Calculated properties

crystal, symmetry, system, measured, method, remark, result
WTaTe4, P-6m2, +3% biaxial strain in the (0001) plane, -, PBEsol, -, density of states within about 0.2 eV of the Fermi level 0.508 states/eV per atom
Sc2GaAl3N6, "Cm, monoclinic", +2% biaxial strain in the (100) plane, -, PET-OMAD-S+D3(BJ) (machine-learned potential), -, volume 9.6 Å³ per atom
PbSi5N8, "R-3m, rhombohedral", +1.5% biaxial strain in the (0001) plane, -, HSE06@PBE, -, calculated band gap 2.15 eV
Hg4TeSe3, P-43m, -, -, r²SCAN, -, shear modulus (Hill average) 13.11 GPa; Young's modulus (Hill average) 35.97 GPa; elastic constant C11 56.42 GPa; elastic constant C12 42.18 GPa; elastic constant C44 19.69 GPa; Poisson's ratio (Hill average) 0.372
NiCuSbAs, P3m1, -, -, PET-OMat-S (machine-learned potential), -, lowest optical phonon at the zone centre (negative if imaginary) 99.25 cm⁻¹
diamond cubic silicon, -, -, "highest zone-centre phonon 523 cm⁻¹ (298 K, Raman scattering)", Tersoff (force field), without LO-TO splitting, top optical phonon 536 cm⁻¹
YSc2GaN4, "I4/mmm, tetragonal", -, -, PBEsol, doubtful: it includes the strain energy of another functional's geometry, energy of formation -1.41 eV per atom
InAl3P2As2, "Pm, monoclinic", -, -, PBE, without LO-TO splitting, top optical phonon 387 cm⁻¹